1. amorphous-phase InGaZnO4, In atom (bonded to 5 O; 2.57 Å from the defect) at interstitial H (charge -1; as H on metal; nearest metals In at 1.7 Å, Ga at 2.4 Å, In at 2.6 Å, In at 3.1 Å and In at 3.2 Å): DFT (r2SCAN) (remark: not checked against measurements; a learned potential made the glass; usually not the lowest form at this charge; without the cell's charged background, about 0.2 eV higher per unit of positive charge; with the core hole its sign may differ) initial-state In 1s binding-energy shift (relative to its element's mean in the defect-free film) -0.01 eV, initial-state In 1s binding-energy shift (relative to the same atom without the defect) -0.17 eV
2. the gas-phase ion-pair formation e⁻ + InEtCl2 → InEtCl⁺ + Cl⁻ + e⁻: r2SCAN-D4//ωB97X-D3(BJ) (remark: not checked against measurements) thermochemical threshold energy at 0 K 7.17 eV